Calculations on tetragonal Pd2AuSn intermetallic in P4/mmm with r2SCAN meta-GGA yield a lowest Γ-point phonon frequency excluding acoustic modes (imaginary reported as negative) of 52.04 cm^-1.

Calculations on tetragonal Pd2NiSn intermetallic in P4/mmm with DFT (PBEsol) yield a lowest Γ-point phonon frequency excluding acoustic modes (imaginary reported as negative) of 114.9 cm^-1.

With PET-OMat-S (machine-learned potential), we obtain for hexagonal SrPtCu4 intermetallic in P-6m2 a lowest Γ-point phonon frequency excluding acoustic modes (imaginary reported as negative) of 76.44 cm^-1.

With PET-OMAD-S (machine-learned potential), we obtain for ZnAuAlTe4 in I-4 a lowest Γ-point phonon frequency excluding acoustic modes (imaginary reported as negative) of 44.11 cm^-1.

Calculations on tetragonal SnTiN2H2 in P4mm with MACE-MPA-0 (machine-learned potential) yield a lowest Γ-point phonon frequency excluding acoustic modes (imaginary reported as negative) of -578.7 cm^-1.

Calculations on Ag8Pb in I4/mmm with MACE-MPA-0 (machine-learned potential) yield a lowest Γ-point phonon frequency excluding acoustic modes (imaginary reported as negative) of 57.26 cm^-1.

With PET-MAD-S 1.6 (machine-learned potential), we obtain for orthorhombic Pb3HgS3Se in Pmmm a lowest Γ-point phonon frequency excluding acoustic modes (imaginary reported as negative) of -33.29 cm^-1.

With SevenNet-0+D3(BJ) (machine-learned potential), we obtain for rhombohedral titanium aluminum oxide (TiAlO3) in R3m a lowest Γ-point phonon frequency excluding acoustic modes (imaginary reported as negative) of -161.3 cm^-1.